Simulation summary

DFT-HSE06 run on wurtzite GaN (P63mc), Mn on Ga's site next to a vacancy of N, charge +2, spin 3/2, about Cs symmetry, nucleus: Ga with 4 N at 1.93 to 1.98 Å, 3.08 Å from the atom with the most spin, mean of 2 alike (remark: may be spin-contaminated; the isotropic part lacks core polarization) finished: isotropic hyperfine parameter a(⁶⁹Ga) = 14.6 MHz, ⁶⁹Ga anisotropic hyperfine parameter b (A∥ = a + 2b) = 1.34 MHz
DD-PBE0 on HSE06 geometries run on zinc blende AsGa, defect pair of O substituting for As and Si substituting for Ga, charge -1, spin 1/2, about Cs symmetry, nucleus: Ga with 3 As at 2.53 to 2.69 Å and 1 Ga at 2.84 Å, with the most spin, mean of 2 alike (remark: this charge is never the stable one; the isotropic part lacks core polarization) finished: isotropic hyperfine parameter a(⁶⁹Ga) = 2343 MHz, ⁶⁹Ga anisotropic hyperfine parameter b (A∥ = a + 2b) = 14.4 MHz
r2SCAN on HSE06 geometries run on beta-Ga2O3 (No. 12), defect pair of Ca substituting for Ga and In substituting for Ga, charge 0, spin 1/2, on the Ga site with 6 O at a mean 2.00 Å and the Ga site with 6 O at a mean 2.00 Å, about C1 symmetry, nucleus: Ga with 6 O at 1.94 to 2.08 Å, 4.39 Å from the atom with the most spin (remark: the isotropic part lacks core polarization; in a test radical the isotropic part was over 25% off the all-electron value) finished: isotropic hyperfine parameter a(⁶⁹Ga) = -14.1 MHz, ⁶⁹Ga anisotropic hyperfine parameter b (A∥ = a + 2b) = 0.83 MHz